Simulation summary

parallel-plate capacitor of wurtzite-type AlN(0001) with both W(110) plates grounded, 8 cation planes thick, bcc W strained to fit the film, abrupt single-domain model, polarized from bottom to top, with one N moved from the film's outermost layer into the electrode at the bottom interface, one per 42 Å², neutral cell by LDA on r²SCAN+rVV10 geometries (remark: not checked against measurements) => film-to-electrode N transfer energy ΔE 2.99 eV
parallel-plate capacitor of wurtzite-type AlN(0001) with both Mo(110) plates grounded, 8 cation planes thick, bcc Mo strained to fit the film, abrupt single-domain model, polarized from bottom to top, with one N moved from the film's outermost layer into the electrode at the top interface, one per 42 Å², neutral cell by LDA on r²SCAN+rVV10 geometries (remark: not checked against measurements) => film-to-electrode N transfer energy ΔE 2.44 eV